Computed values

Ba4GaNb3O12 (Im-3m) / r²SCAN / colour CIELAB (L*) 37 / colour CIELAB (a*) -4 / colour CIELAB (b*) -10 / colour CIELAB (C*) 11